At the HSE level, Se2 Te1 (P2/c) shows a calculated least direct gap of 1.36 eV.
According to HSE, PbSe3 (P21/m) has a calculated least direct gap of 0.54 eV and a calculated band gap with spin-orbit coupling of 0.41 eV.
According to HSE, ordered In0.5Al0.5N (Pna21) has a calculated least direct gap of 2.81 eV. When In0.5Al0.5N (alloy, wurtzite, P63mc) is measured, the optical gap is 2.56 eV (film, sputtered on sapphire, degenerate n-type 10^20-10^21 cm-3, Burstein-Moss shifted).
According to r2SCAN+U, F3 Li1 Mn1 (P3c1) has a calculated least direct gap of 4.16 eV.
According to HSE, Cs3InSb2 (Ibam) has a calculated least direct gap of 1.27 eV and a calculated band gap with spin-orbit coupling of 1.17 eV.
According to HSE, Au2 O4 Zn1 (I41/amd) has a calculated least direct gap of 3.14 eV.
At the HSE level, Mo10 Pb1 Re2 S12 Se4 Th1 (P-1) shows a calculated least direct gap of 1.60 eV.
According to HSE, Al2 F2 Mg3 O10 Si2 Sr1 (C2) has a calculated least direct gap of 6.86 eV and a density of 3.32 g/cm³.